Calculated properties

K2NiF4-type Ca₂SiO₄(001) slab, 11.6 Å thick layer | DFT (LDA) (remark: doubtful: it includes the strain energy of another functional's geometry) | surface energy: 1.00 J/m2
cubic PtZnIn(110) slab [F4̄3m], 4.3 Å thick layer | DFT-HSE06 (remark: doubtful: it includes the strain energy of another functional's geometry) | surface energy: 0.92 J/m2
rhombohedral Rh₃Ga₂Al₂(0001) slab [R3̄m], 13.5 Å thick layer | DFT-HSE06 (remark: doubtful: it includes the strain energy of another functional's geometry) | surface energy: 1.26 J/m2
monoclinic CoCr₂Te₄(110) slab [C2/m], 11.2 Å thick layer | DFT-HSE06 (remark: doubtful: it includes the strain energy of another functional's geometry) | surface energy: 0.62 J/m2
tetragonal Pt₂AgGa₂(101) slab [P4/mbm], 10.5 Å thick layer | HISS (remark: doubtful: it includes the strain energy of another functional's geometry) | surface energy: 1.46 J/m2
trigonal ordered Hg₀.₅Zn₀.₅Se₀.₅Te₀.₅(112̄0) slab [P3m1], 6.4 Å thick layer | DFT-r2SCAN | surface energy: 0.17 J/m2
tetragonal LaZnPO(101) slab [P4/nmm], 10.9 Å thick layer | PET-OMAD-S (machine-learned potential) | surface energy: 0.66 J/m2
monoclinic In₂AlP₃(010) slab [Cm], 12.2 Å thick layer | DFT-r2SCAN | surface energy: 0.84 J/m2